Simulation summary

formula  case  method  remark  result
baddeleyite-type hafnium oxide  Sn substitutional on Hf next to a La substitutional on Hf, most stable configuration of each charge state  DD-r²SCAN  the supercell may bias an open shell's anisotropy; not checked against measurements  lowest principal elastic dipole moment at charge 0 (positive sign: defect expands the lattice) 12.3 eV; intermediate principal elastic dipole component, charge 0 (sign convention: positive = expansive) 21.0 eV; P1 in the 0 charge state (elastic dipole principal values ordered P1 ≥ P2 ≥ P3, positive for dilatation of the crystal) 29.0 eV
low-cristobalite SiO2 (101) facet carrying trimethylsilyloxy groups at 2.4/nm² and OH at 2.4/nm²  F atom (in a molecule with no bond to the surface; bonded to C; one of 3 alike) of intact adsorbed CF3COOH, coverage 0.61 × 10¹⁴ cm⁻²  r²SCAN ΔSCF on r²SCAN+rVV10 geometries  its lab check passed, but had no case like this; one of several forms of this termination; at best metastable, as a reacted form is lower  F 1s core-level binding energy (CLBE, from the surface's pre-adsorption vacuum level, aligned to one measured peak) 693.45 eV